DFT results

Q: What does r2SCAN+rVV10 give for tetragonal SrTeSe$_{2}$ in No. 113?
A: The ρ$_{calc}$ is 5.69 g/cm3, the E$_{hull}$ (compound itself excluded from the hull) is 62 meV per atom and the energy of cohesion is 3.62 eV per atom.

Q: What does optB86b-vdW give for 2H-NbS2 in P63/mmc?
A: The ρ$_{calc}$ is 4.58 g/cm3, the E$_{hull}$ (compound itself excluded from the hull) is -1 meV per atom and the N(E$_{F}$) is 0.92 per eV per atom.
Experimentally, it has a density of 4.41 g/cm³ (hexagonal).

Q: What does DFT (r2SCAN) give for Li3Pr8CuTa4O24 in P-1?
A: The ρ$_{calc}$ is 7.49 g/cm3 and the E$_{hull}$ (compound itself excluded from the hull) is 28 meV per atom.

Task: estimate the r2SCAN+rVV10 result for orthorhombic Sr$_{4}$PtBO$_{3}$N in No. 44.
Answer: ρ$_{calc}$ 5.48 g/cm3, E$_{hull}$ (compound itself excluded from the hull) 255 meV per atom and energy of cohesion 5.38 eV per atom

Q: What does r2SCAN+rVV10 give for tetragonal AgGa$_{4}$As$_{3}$Se$_{2}$ in No. 119?
A: The ρ$_{calc}$ is 5.48 g/cm3, the E$_{hull}$ (compound itself excluded from the hull) is 14 meV per atom and the energy of cohesion is 3.44 eV per atom.

Task: estimate the DFT (r2SCAN) result for KNaAg2Zn2Si2O8 in P1.
Answer: ρ$_{calc}$ 4.66 g/cm3, E$_{hull}$ (compound itself excluded from the hull) 34 meV per atom and energy of cohesion 4.63 eV per atom

Task: estimate the DFT (r2SCAN) result for body-centered cubic vanadium metal (non-spin-polarized).
Answer: ρ$_{calc}$ 6.38 g/cm3, energy of cohesion 4.67 eV per atom and N(E$_{F}$) 1.67 per eV per atom
When V (Im-3m) is measured, the cohesive energy is 5.29 eV per atom (heat of condensation). When V (bcc, Im-3m) is measured, the density is 6.11 g/cm³.

Task: estimate the DFT (r2SCAN) result for GaAlAs2O8 in P-1.
Answer: ρ$_{calc}$ 5.71 g/cm3, E$_{hull}$ (compound itself excluded from the hull) 38 meV per atom and energy of cohesion 4.78 eV per atom

Q: What does DFT (r2SCAN) give for rhombohedral TaRh$_{6}$In$_{5}$ intermetallic in No. 160?
A: The ρ$_{calc}$ is 10.45 g/cm3, the E$_{hull}$ (compound itself excluded from the hull) is 160 meV per atom, the energy of cohesion is 4.76 eV per atom and the N(E$_{F}$) is 0.39 per eV per atom.

Q: What does r2SCAN+rVV10 give for cubic radium bismuth oxide (RaBiO$_{3}$) in No. 221?
A: The ρ$_{calc}$ is 9.48 g/cm3, the energy of cohesion is 4.57 eV per atom and the N(E$_{F}$) is 0.163 per eV per atom.

Q: What does DFT (r2SCAN) give for tetragonal thallium titanium tin fluoride (TlTi$_{8}$Sn$_{7}$F$_{48}$) in No. 123?
A: The ρ$_{calc}$ is 3.12 g/cm3, the E$_{hull}$ (compound itself excluded from the hull) is 73 meV per atom and the energy of cohesion is 4.77 eV per atom.

Q: What does r2SCAN+rVV10 give for RuTeS in P21/c?
A: The ρ$_{calc}$ is 7.61 g/cm3, the E$_{hull}$ (compound itself excluded from the hull) is 83 meV per atom and the energy of cohesion is 4.58 eV per atom.

Task: estimate the DFT (r2SCAN) result for cubic cerium thorium hafnium oxide (CeTh$_{6}$HfO$_{16}$) in No. 216.
Answer: ρ$_{calc}$ 9.54 g/cm3, E$_{hull}$ (compound itself excluded from the hull) 46 meV per atom and energy of cohesion 7.85 eV per atom

Q: What does DFT (r2SCAN) give for W4CoNi4Pt3 in Pmm2?
A: The ρ$_{calc}$ is 16.65 g/cm3, the E$_{hull}$ (compound itself excluded from the hull) is 60 meV per atom, the energy of cohesion is 6.14 eV per atom and the N(E$_{F}$) is 0.52 per eV per atom.

Q: What does DFT (r2SCAN) give for orthorhombic yttrium zinc sulfide (Y$_{7}$ZnS$_{5}$) in No. 63?
A: The ρ$_{calc}$ is 4.77 g/cm3, the E$_{hull}$ (compound itself excluded from the hull) is 3 meV per atom, the energy of cohesion is 5.30 eV per atom and the N(E$_{F}$) is 0.54 per eV per atom.

Q: What does DFT (r2SCAN) give for hexagonal tantalum tungsten nitride (Ta$_{2}$W$_{9}$N$_{18}$) in No. 189?
A: The ρ$_{calc}$ is 12.19 g/cm3, the E$_{hull}$ (compound itself excluded from the hull) is 20 meV per atom, the energy of cohesion is 6.64 eV per atom and the N(E$_{F}$) is 0.17 per eV per atom.

Q: What does DFT (r2SCAN) give for Zn(OH)Cl in Pbca?
A: The ρ$_{calc}$ is 3.59 g/cm3, the E$_{hull}$ (compound itself excluded from the hull) is -17 meV per atom and the energy of cohesion is 3.32 eV per atom.

Q: What does DFT (r2SCAN) give for LiCo2O4 in P2/m?
A: The ρ$_{calc}$ is 4.89 g/cm3, the energy of cohesion is 4.68 eV per atom and the N(E$_{F}$) is 0.053 per eV per atom.

Q: What does DFT (r2SCAN) give for Ba8Bi4ScGa3O24 in I4/mmm?
A: The ρ$_{calc}$ is 7.57 g/cm3, the E$_{hull}$ (compound itself excluded from the hull) is 4 meV per atom and the energy of cohesion is 4.95 eV per atom.

Q: What does DFT (r2SCAN) give for orthorhombic YPt$_{2}$Cu$_{6}$Au$_{4}$ intermetallic in No. 71?
A: The ρ$_{calc}$ is 13.96 g/cm3, the E$_{hull}$ (compound itself excluded from the hull) is 16 meV per atom, the energy of cohesion is 4.35 eV per atom and the N(E$_{F}$) is 0.33 per eV per atom.

Task: estimate the r2SCAN+rVV10 result for trigonal TlSbO$_{3}$ in No. 163.
Answer: ρ$_{calc}$ 7.21 g/cm3, E$_{hull}$ (compound itself excluded from the hull) -82 meV per atom and energy of cohesion 4.17 eV per atom

Task: estimate the DFT (r2SCAN) result for rhombohedral Cs$_{2}$InIrTe$_{2}$Se$_{2}$ in No. 166.
Answer: ρ$_{calc}$ 6.63 g/cm3, E$_{hull}$ (compound itself excluded from the hull) 118 meV per atom and energy of cohesion 3.38 eV per atom

Q: What does r2SCAN+rVV10 give for InGaS3 in P31c?
A: The ρ$_{calc}$ is 4.09 g/cm3, the E$_{hull}$ (compound itself excluded from the hull) is 33 meV per atom and the energy of cohesion is 3.75 eV per atom.

Q: What does r2SCAN+rVV10 give for monoclinic thallium monosulfide in No. 15?
A: The ρ$_{calc}$ is 7.22 g/cm3, the E$_{hull}$ (compound itself excluded from the hull) is 11 meV per atom and the energy of cohesion is 3.03 eV per atom.
When TlS (tetragonal, I4/mcm) is measured, the density is 7.61 g/cm³.